First-principles data

compound, case, method, remark, energy relative to the polar o-phase (Pca2_1) [meV per formula unit]
"Sc-Ta co-doped Pbcn Hf0.5Zr0.5O2 (3.12 cat.% Sc, 3.12 cat.% Ta)", "zero pressure, one Hf15Zr15ScTaO64 SQS", r²SCAN+rVV10, not checked against measurements, 78.9
"tetragonal (P42/nmc) phase of Hf0.5Zr0.5O2 doped with Er on 6.25% of cation sites, with 1.56% of the O sites vacant for charge compensation", "zero pressure, one Hf15Zr15Er2O63 SQS", GGA-PBEsol, the same calculation in r2SCAN+rVV10 missed its lab check, 18.9
"Y-doped monoclinic ZrO2 (P21/c) with 6.25% of cation sites doped, charge-compensating O vacancies on 1.56% of O sites and uncompensated O vacancies on a further 1.56%", "zero pressure, one Zr30Y2O62 SQS", HSE06 on r²SCAN+rVV10 geometries, not checked against measurements, -50.4
non-polar orthorhombic HfO2 (space group Pbcn) doped with 3.12 cat.% Cd and charge-balanced by oxygen vacancies on 1.56% of oxygen sites, "zero pressure, one Hf31CdO63 SQS", r²SCAN, not checked against measurements, 41.2
"magnesium-doped HfO2, monoclinic P21/c polymorph, 6.25% cation-site substitution, 3.12% of O sites vacant as compensation", "zero pressure, one Hf30Mg2O62 SQS", HSE06 on r²SCAN+rVV10 geometries, not checked against measurements, -70.7
Y/Ta co-doped tetragonal HfO2 (P42/nmc) with 12.5% Y and 12.5% Ta on the cation sites, "zero pressure, one Hf24Y4Ta4O64 SQS", r²SCAN+rVV10, this method missed its lab check, 20.2
non-polar orthorhombic (Pbcn) Hf0.5Zr0.5O2 with Lu on 6.25% of the cation sites and Ta on 6.25% of the cation sites, "stress-free, one quasi-random Hf14Zr14Lu2Ta2O64 cell", GGA-PBEsol, not checked against measurements, 76.4
antipolar orthorhombic (Pbca) ZrO2 with Gd on 6.25% of the cation sites and compensating vacancies on 1.56% of the O sites, "stress-free, one quasi-random Zr30Gd2O63 cell", r²SCAN, not checked against measurements, -4.0